Simulation summary

crystal & system & theory & remark & Bader charge of the reacting O atom in the activated complex [e] & Bader charge of the reacting Si atom in the activated complex [e] & Bader charge of the reacting F atom in the activated complex [e] & Bader charge of the reacting H atom in the activated complex [e] \\
\hline
amorphous SiO2 with 4.1 OH per nm² & etch step (*O)3SiF + HF(g) → (*O)2SiF2 + *OH (HF breaking the Si-O back bond), at a site where one Si atom starts bonded to F at 1.58, O at 1.60, O at 1.61, O at 1.63 Å, 1.45 nm² cell & r2SCAN+rVV10 & one patch of a glass that a learned potential made; one site of one small amorphous model; the reference surface relaxed to a lower form; the surface is metastable, as it has a lower form & -1.59 & 3.36 & -0.79 & 0.69 \\